DFT results

Q: What does r2SCAN meta-GGA give for Ca on Al's site at the threading mixed (a+c) dislocation in AlN in P63mc (Burgers vector 1/3⟨11-23⟩, line along [0001], glide plane (1-100), lowest core structure found, one defect per 10.0 Å of line)?
A: The distance from Ca to its nearest atom (at the core, charge -1) is 2.30 Å, the Löwdin charge of Ca (at the core, charge -1) is 1.82 e, the distance of its best site from the core's centre (charge -1) is 3.6 Å and the excess Voronoi volume of its best site in the clean core (charge -1) is 15.1 %.